When orthorhombic CaRhZn₂ (space group Cmcm) is calculated with r²SCAN, the formation enthalpy is -0.44 eV per atom.
When a neutral missing Hf atom (V_Hf) (next to 2 S and 4 Se) in a sheet of Hf₂TaSSe₅ (27-atom simulation cell) is calculated with BEEF-vdW (remark: doubtful), the D(E) averaged from about 0.4 eV below to about 0.4 eV above EF is 0.268 states/eV per atom.
We ran r²SCAN on a (001) slab of tetragonal U₂RuC₂ (space group I4/mmm) (t_film = 6.2 Å) and found that its D(E) averaged from about 0.2 eV below to about 0.2 eV above EF is 0.961 states/eV per atom, its spin polarization near the Fermi level is 91.64 % and its largest atomic spin magnetic moment is 1.107 μB.
We ran GGA-PBEsol on a neutral Mn vacancy in RbMnSe2 (space group I-4m2) (36-atom cell, from the pure elements) and found that its defect formation enthalpy ΔHf is 1.40 eV.